Simulation summary

CoNiPt2 (space group Pmmm) (Pmmm order with 17% unlike pairs) was studied in PBEsol, where its unit-cell edge length a equals 2.664 angstrom, its unit cell dimension b equals 3.623 angstrom, its lattice constant c equals 16.00 angstrom, its ρ equals 16.37 g/cm^3 and its average nearest-neighbor distance equals 2.610 angstrom. YRh2GeP (space group I4mm) was studied in HSE06, where its DOS near EF (about ±0.2 eV) equals 0.341 states/eV per atom. TaMo7 (space group Immm) was studied in PBEsol, where its lowest zone-center optical phonon frequency (negative if imaginary) equals 103.2 cm^-1. Within r2SCAN+D3(BJ)-ATM, Rh3Cu2Ag2 (space group I4/mmm) is found to have a DOS near EF (about ±0.4 eV) of 0.827 states/eV per atom, a spin polarization near the Fermi level of -16.72 % and a highest spin moment of any atom of 0.780 Bohr magnetons.